LC-ωPBE-D3(BJ)/SMD//B3LYP-D4 gives the aqueous oxidation of the Si-Si bond of SiF3-SiH2BH3⁻ (a cluster model of boron-doped silicon) by H2O2 (3 further explicit waters, etchant at 1 mol/L, multistep oxidation) (remark: this method missed its lab check) a complexation free energy at 25 °C (reactant complex minus separated reactants) of 35.7 kJ/mol, a ΔG(separated reactants → intermediate adduct) at 25 °C of 60.3 kJ/mol, a Gibbs free energy change from the separate reactants to transition state 2 (Si–O bond formation, Si–Si and O–O bond rupture, H transfer) at 25 °C of 107.5 kJ/mol and a free energy of the product complex with respect to the isolated reactants at 25 °C of -487.3 kJ/mol. HSE06 (relaxed in HSE06) gives an interstitially incorporated H2 molecule in amorphous gallium-zinc oxide (Ga:Zn molar ratio of 2:1) (remark: a learned potential made the glass; not checked against measurements) a site-to-site standard deviation of the lowest activation energy for a single H2 hop (sites beside voids, charge 0) of 0.38 eV. LDA predicts that Sc,Cl-codoped monoclinic ZrO2 (P21/c) with Sc on 6.25% of cation sites and Cl on 3.12% of anion sites (stress-free, one quasi-random Zr30Sc2O62Cl2 cell) (remark: not checked against measurements) has an energy difference from the polar Pca2_1 phase, E − E(Pca2_1) of -46.9 meV per formula unit. r2SCAN predicts that a Ga atom (bonded to 4 O; 3.75 Å from the defect) at an O vacancy (charge 0; the missing O was bonded to 1 Ga and 3 Zn; nearest metals Ga at 1.4 Å, Zn at 1.7 Å, Zn at 1.8 Å, Zn at 2.5 Å and Zn at 3.5 Å) in amorphous oxide with a metal composition of In:Ga:Zn = 1:3:6 (remark: such values missed their lab check; a learned potential made the glass; the sign means little, as η is near 1) has a ⁷¹Ga quadrupole coupling C_Q (eQV_zz/h) of 15.7 MHz and an asymmetry parameter of the nuclear quadrupole interaction of 0.95. RPBE predicts that Al substituting for Si at the coincidence interface of tetragonal WSi2(110) with Si-terminated 3C-SiC(111) (one solute atom per 0.71 nm², matched at 4:9 surface cells, rotated by 0.2°, SiC strained by -1.7% and -2.5%) (remark: the same calculation in r2SCAN missed its lab check; an idealized interface, with no sites tried inside the SiC; includes a transfer of charge that parted faces wouldn't have) has a change in Griffith work of interfacial separation per solute atom (Rice-Wang, negative if embrittling), solute on the SiC fracture surface of -0.28 eV. r2SCAN+rVV10 gives the etch step CH3F(g) → CH3 (on 3 Ta) + F (on 3 Ta) (CH3F breaking its C-F bond) on bare θ-TaN(0001), ending in Ta (0.89 nm² cell) (remark: its electronic state is in doubt; the surface is metastable, as it has a lower form) a zero-point energy change upon adsorption prior to reaction of 0.03 eV and a zero-point correction to ΔEr, infinitely separated reactants to product of -0.08 eV. r2SCAN gives a Zn atom (bonded to 4 O; 3.81 Å from the defect) at an O vacancy (charge 0; the missing O was bonded to 1 In and 3 Zn; nearest metals Zn at 1.5 Å, Zn at 1.5 Å, In at 2.1 Å, Zn at 2.5 Å and Zn at 3.0 Å) in a-In-Zn-O (cation ratio In:Zn = 1:3) (remark: not checked against measurements; a learned potential made the glass; it may ionize in a larger cell; with the core hole its sign may differ) an initial-state zinc 1s core-electron binding energy minus its mean value in the film without defects of 0.58 eV and an initial-state contribution to the Zn 1s binding energy shift, referenced to the same atom with no defect present of 0.05 eV. PBEsol gives polar orthorhombic (Pca21) ZrO2 with Ga on 6.25% of the cation sites and compensating vacancies on 1.56% of the O sites ((001) film at -2% biaxial strain, one quasi-random Zr30Ga2O63 cell, uniform polarization reversal with the polar and spacer layers swapping roles) (remark: the same calculation in r2SCAN+rVV10 missed its lab check; probably an upper bound; real films switch at far lower fields) an Ec,int from the path's maximum slope, forward direction of 8.2 MV/cm and an intrinsic coercive field for backward switching, from the steepest slope of the energy path of 4.7 MV/cm.